r2SCAN+SOC predicts that Mg3Au4Zn (space group P4/mmm) (remark: doubtful: it includes the strain energy of another functional's geometry) has a formation energy of -0.52 eV per atom. optB88-vdW predicts that InPtY2 (space group P4/mmm) (remark: doubtful: it includes the strain energy of another functional's geometry) has a formation energy of -0.92 eV per atom.